Simulation summary

According to r2SCAN + spin-orbit coupling, BaYAgSe3 (Cmcm) has a split-off energy Δ_so of 0.31 eV, a spin-orbit-induced spin splitting in the valence band of 0.00 meV, a valence-band spin-splitting coefficient α of 0.00 eV Å, a conduction-band spin splitting of 0.00 meV and a CB spin-splitting coefficient α of 0.00 eV Å. At the r2SCAN + spin-orbit coupling level, calcium titanium sulfide (Pnma) shows a split-off energy Δ_so of 0.10 eV, a spin-orbit-induced spin splitting in the valence band of 0.00 meV, a valence-band spin-splitting coefficient α of 0.00 eV Å, a conduction-band spin splitting of 0.00 meV and a CB spin-splitting coefficient α of 0.00 eV Å. At the r2SCAN + spin-orbit coupling level, Na2HfSe3 (C2/m) shows a split-off energy Δ_so of 0.47 eV, a spin-orbit-induced spin splitting in the valence band of 0.00 meV, a valence-band spin-splitting coefficient α of 0.00 eV Å, a conduction-band spin splitting of 0.00 meV and a CB spin-splitting coefficient α of 0.00 eV Å. According to r2SCAN + spin-orbit coupling, CuPt-ordered In2AsP (R3m) has a split-off energy Δ_so of 0.24 eV, a spin-orbit-induced spin splitting in the valence band of 0.00 meV and a conduction-band spin splitting of 0.00 meV.